First-principles data

| Crystal | Symmetry | System | Method | Remark | Result |
|---|---|---|---|---|---|
| ABC-type thermal ALD of Rh on Rh(111) (A = Rh(acac)3, B = CH3CH2I, C = H2) | - | doses: 10 Pa for 2 s then 100 Pa for 10 s then 100 Pa for 10 s, with 5 s purges, acac: acetylacetonate | a mean-field microkinetic model on rev-vdW-DF2 (worse than guessing on published processes) | this model missed its lab check; the model has no sink for the precursor's carbon, so any that stays limits growth; by-products leave only because the model's crowding weakens their binding; self-limited growth | net growth per cycle (GPC) of Rh at 200 °C 0.67 atoms/nm²; net growth per cycle (GPC) of Rh at 300 °C 0.73 atoms/nm²; net growth per cycle (GPC) of Rh at 400 °C 0.57 atoms/nm² |
| the reaction AlI* → Al* + I* on Al-terminated Al3Ta(110) | - | - | optB88-vdW//rev-vdW-DF2 | this method puts whole depositions too far uphill; the surface itself rearranges | ΔE_rxn (species adsorbed separately) -0.30 eV |
| otherwise H-covered Si(001)-2×1, with its top layer of Ge | - | reaction SiH2* → Si* + H2(g) (elimination from an adsorbed fragment; the group's H leaves with one of its own H atoms) bridging the two atoms of one dimer (Ge and Ge), 2.36 nm² cell | transition-state theory on rev-vdW-DF2//r2SCAN+rVV10 | not checked against measurements; a higher saddle may lie on the way | log10(k/s⁻¹) at 400 °C 0.9; log10(k/s⁻¹) at 600 °C 3.6; log10(k/s⁻¹) at 800 °C 5.4; log10(k/s⁻¹) at 1000 °C 6.6 |
| amorphous In-Ga-Zn oxide (In:Ga:Zn = 10:1:1) | - | In atom (bonded to 4 O; to 5 O without the defect; 2.05 Å from the defect) at an O vacancy (charge 0; the missing O was bonded to 3 In; nearest metals In at 1.7 Å, In at 2.1 Å, In at 2.1 Å, In at 3.1 Å and In at 3.6 Å) | HSE06 on r2SCAN geometries | such values missed their lab check, which had only other elements; a learned potential made the glass | C_Q(¹¹⁵In) 251 MHz |
| ferroelectric orthorhombic zirconia | - | rhodium substitutional on zirconium (Rh_Zr) | DFT (r2SCAN) | the spin is unsure | unpaired-spin count for q = -3 0.0; m_loc(Rh), q = +3, PAW-sphere projection 0.70 μB; m_loc(Rh), q = +2, PAW-sphere projection 1.38 μB; m_loc(Rh), q = +1, PAW-sphere projection 1.10 μB; m_loc(Rh), q = 0, PAW-sphere projection 0.67 μB; m_loc(Rh), q = -2, PAW-sphere projection 0.84 μB |
| gaseous As4O6 (SMILES O1[As]2O[As]3O[As]1O[As](O2)O3) | - | from the crystal with space group Fd-3m, 2 formula units per primitive cell | rev-vdW-DF2 | - | electric dipole moment 0.01 D; lowest harmonic frequency 172 cm⁻¹; average arsenic–oxygen bond length 1.821 Å |
| amorphous In-Ga oxide (In:Ga = 1:5) | - | O atom (bonded to 3 Ga; 3.15 Å from the defect) at interstitial H (charge +1; as a hydroxyl; nearest metals Ga at 2.3 Å, Ga at 2.6 Å, Ga at 2.6 Å, Ga at 2.7 Å and Ga at 2.9 Å) | LAK on r2SCAN geometries | such values missed their lab check; a learned potential made the glass | C_Q (e²qQ/h) of ¹⁷O 5.22 MHz |
| α-quartz silica | #154 | pair made of a hydrogen interstitial defect and an arsenic substitutional on silicon (H_i–As_Si), spin state with total moment 1 μB for defect charge +1 and 0 μB for defect charge 0, metastable form of the defect at charge +1 | DD-r2SCAN | it has rearranged away from the named sites; one charge is never the lowest (negative U); such values missed their lab check | energy released on relaxing charge state +1 from the equilibrium geometry of charge state 0 to its own 1.62 eV; energy released on relaxing charge state 0 from the equilibrium geometry of charge state +1 to its own 1.78 eV |
| polar orthorhombic (Pca21) ZrO2 with uncompensated vacancies on 4.69% of the O sites | - | stress-free, Zr32O61 cell, single domain, axis 1 the long one and 3 along the polarization as counted from fluorite | r2SCAN+rVV10 | not checked against measurements | C11 366 GPa; C22 360 GPa; C33 313 GPa; C23 112 GPa; C13 107 GPa; C12 149 GPa |
| reaction C2H4* + O* → CH2CH* + OH* on the Ru(0001) surface | - | - | rev-vdW-DF2 | this method missed its lab check | barrier height from the separately adsorbed reactants 1.44 eV |
| trisilylamine adsorbed on bare TiN(100) | - | associative (non-dissociative) adsorption at 0.86 nm⁻² | r2SCAN+rVV10 | at best metastable, as a reacted form is lower in r2SCAN+rVV10 | net QTAIM charge of the adsorbate 0.04 e; adsorbate-induced work-function shift, Δφ 0.26 eV |
| amorphous In-Ga-Zn oxide (In:Ga:Zn = 2:1:3) | - | In atom (neighbours O at 2.02, 2.14, 2.15, 2.20 and 2.20 Å; nearest metal Zn at 2.85 Å; 2.49 Å from the defect) at an O vacancy (charge +1; the missing O was bonded to 1 In, 1 Ga and 2 Zn; nearest metals Ga at 1.8 Å, Zn at 2.2 Å, Zn at 2.3 Å, In at 2.5 Å and Zn at 3.5 Å) | HSE06 on r2SCAN geometries | a learned potential made the glass; this form is never the stable one in HSE06 | atomic s spin population ρs in the PAW sphere 0.003 electrons; p-projected spin density integrated over the atomic PAW sphere 0.002 electrons; d component of the site-projected spin magnetisation (PAW sphere) 0.003 electrons |
| clean NiSi(010) slab (Miller indices referred to the Pnma cell with b shortest) | - | surface Ni atom (bonded to 4 Si, and to Cl of the adsorbate; 0.2 Å above the adsorbate-free surface's top heavy atom) beside reacted TaCl5 (split into Cl3Ta (on Ni and Si) and 2 × Cl (on Si)), at a coverage of 0.89/nm² | PBEsol ΔSCF on r2SCAN+rVV10 geometries | its lab check passed, but had no case like this; the thin slab distorts; the surface is metastable, as it has a lower form; its calibration, in a metal, may not carry over; other products may be lower | nickel 2p3/2 electron binding energy below the Fermi level after calibration against a single experimental peak 852.86 eV |
| the gas-phase ion-pair formation e⁻ + MoCpH(CO)2 → MoH(CO)2⁺ + Cp⁻ + e⁻ | - | - | r2SCAN-D4//ωB97X-D3(BJ) | not checked against measurements; a ground state's spin is unsure | thermodynamic threshold (T = 0 K) 10.05 eV |
| silicon | - | rhodium at a substitutional site (Rh_Si) | DD-RSH-CAM | - | shortest Rh–Si separation, defect charge -1 2.25 Å; displacement of Rh from the lattice site in charge state -1 0.30 Å |
| V_O near the a-Al2O3/a-InGaZnO4 interface | - | at a depth of 1.6 Å in amorphous InGaZnO4 from interface 2, with 2 In and 2 Zn nearest neighbors | hybrid DFT (HSE06) | one site in one model | total spin magnetic moment (q = +2) 0.00 μB; shortest Zn-In distance across the vacancy in charge state +2 3.00 Å |
| the aqueous cleavage of the Si-O bond of Si(OSiH3)2(CH3)-OSiH3 (a cluster model of a low-k organosilicate) by acid hydrolysis with H3O⁺ | - | 3 further explicit waters, etchant at 1 mol/L, associative path | DLPNO-CCSD(T)/CBS//B3LYP-D4 plus ωB97M-V/SMD solvation | this method missed its lab check; probably too high, as the hydronium must stay beside the bond | Gibbs free energy of activation ΔG‡ at 25 °C for the greatest climb from the reactants or any previously reached minimum 105.0 kJ/mol; base-10 logarithm of the per-bond Eyring rate in s⁻¹ at 25 °C and an etchant concentration of 1 mol L⁻¹ -5.6 |
| gaseous PtBr2 | - | name: platinum dibromide | r2SCAN-D4//ωB97X-D3(BJ) | not checked against measurements; a ground state's spin is unsure | first adiabatic ionization energy 10.03 eV |
| single Bi adatom on a freestanding 1T-SnSe2 monolayer | - | - | r2SCAN+rVV10 | a shallow level, mostly set by the cell's size; depends on the cell's size; such values missed their lab check | ε(+1/0) − Ev 0.77 eV; Ec − ε(+1/0) 0.33 eV; charge-state transition energy E(+1/0) on the absolute vacuum scale -5.56 eV |
| HZO | #7 | silver substitutional on hafnium (Ag_Hf), ordered alloy, ground-state structure in each charge state | DFT (r2SCAN) | not checked against measurements | lowest principal value of the defect elastic dipole, q = -1, Fermi energy at the valence-band maximum (expansion positive) -4.3 eV; P2 (principal elastic dipole components ordered P1 ≤ P2 ≤ P3, positive = expansive), q = -1, EF = E_VBM 0.6 eV; P1 in the -1 charge state for EF = Ev (elastic dipole principal values ordered P1 ≥ P2 ≥ P3, positive for dilatation of the crystal) 9.7 eV |
| H2O adsorbed on GaAs(100)-(2×2), ending in As-S pairs | - | coverage 0.78 per nm², intact | rev-vdW-DF2//r2SCAN+rVV10 | not checked against measurements | adsorption energy, negative when adsorption is favourable -0.39 eV |
| a-InGaZnO4 model prepared by cooling at 270 K/ps | - | O atom (neighbours Ga at 1.81 Å (which has 4 O), In at 2.07 Å (6 O), In at 2.26 Å (6 O)), sample 1, generated by quenching, no defect introduced, smeared by 1 eV, energy axis anchored to the peak position measured for ZnO | r2SCAN with half a core hole | such values missed their lab check; a learned potential made the glass | O K-edge absorption onset at a cross section of 0.25 Mb 531.58 eV; center of mass of the O K-edge XAS spectrum between 528 and 548 eV 538.73 eV; oxygen K-edge absorption peak energy (1st of 3 peaks) 533.3 eV; energy position of oxygen K-edge XANES peak 2 of 3 537.0 eV; O K-edge XANES peak position (peak 3 of 3) 540.1 eV |
| (31-42) twin boundary of MoP with the WC structure | - | - | DFT (r2SCAN) | - | minimum Mo-Mo internuclear distance 2.65 Å; nearest-neighbour Mo–P spacing (minimum) 2.34 Å; minimum P-P internuclear distance 2.18 Å |
| gas-phase reaction Co(C2Me2)(CO)2(NO) → Co(CO)2(NO) + butyne | - | C2Me2: 2-butyne, butyne: 2-butyne | ωB97M-V//PBE0-D3(BJ) | this method missed its lab check; the functionals disagree widely; spin-contaminated | bond dissociation enthalpy, ΔH_298 78.8 kJ/mol; free energy change ΔG for the reaction at 298 K, 1 bar 29 kJ/mol; free energy change ΔG for the reaction at 500 K, 1 bar -6 kJ/mol; free energy change ΔG for the reaction at 700 K, 1 bar -39 kJ/mol |